Calculations on AgBr3(11-20) surface (R-3m, #166) (film thickness 6.3 Å) with SCAN+rVV10 yield an electron affinity of 5.51 eV.

Calculations on the (010) surface of In2AlAs2Sb (Cm) (4.3 Å film) with r2SCAN meta-GGA yield an electron affinity of 3.56 eV.

With HSE06 hybrid DFT, we obtain for a (110) film of Al2Se3 (about 7 Å thick, with Te for the outermost Se) an electron affinity of 3.56 eV.

With HSEsol, we obtain for the (010) surface of TlCuTiTe3 (P21/m) (7.8 Å film) (remark: doubtful: this k-mesh is coarse for a metal) an electron affinity of 4.06 eV.

Calculations on a 2D sheet of SnHf2Se6 (P-31m, #162) (1-layer) with DFT-LDA yield an electron affinity of 5.88 eV.

With r2SCAN meta-GGA, we obtain for a 2D sheet of WSTe (Pmma, #51) (2-layer stack) an electron affinity of 3.77 eV.

With r²SCAN+D3(BJ), we obtain for a 2D sheet of GdSI (Pmmn, #59) (1-layer) an electron affinity of 4.27 eV.

With r²SCAN+rVV10, we obtain for the (010) surface of CuMnBiSe3 (P21/m) (7.9 Å film) (remark: not the ground state) an electron affinity of 4.27 eV.

Calculations on a 2D sheet of MoWS2Se2 (P2/m, #10) (2-layer stack) with vdW-DF2 yield an electron affinity of 3.84 eV.

Calculations on the (010) surface of In2O3 (Pbcn) (11.1 Å film) with r2SCAN meta-GGA yield an electron affinity of 5.89 eV. Experiment gives In2O3 (Ia-3) an electron affinity of 4.5 eV.

With HISS, we obtain for SnLa2BaO6(001) surface (P2_1/c, #14) (film thickness 4.4 Å) an electron affinity of 1.05 eV.

With DFT-LDA, we obtain for a 2D sheet of InSbSe3 (P3m1, #156) (3-layer stack) (remark: doubtful) an electron affinity of 4.49 eV.

Calculations on CdMgSSe(010) surface (Cm, #8) (film thickness 4.2 Å) with DFT-LDA yield an electron affinity of 3.75 eV.

Calculations on CoY6Br10(001) surface (P-1, #2) (film thickness 8.4 Å) with HISS yield an electron affinity of 3.34 eV.

Calculations on BiCuO2(010) surface (C2/m, #12) (film thickness 3.6 Å) with AM05 yield an electron affinity of 3.08 eV.

Calculations on VHfO4(100) surface (C2/m, #12) (film thickness 6.0 Å) with vdW-DF-cx yield an electron affinity of 4.27 eV.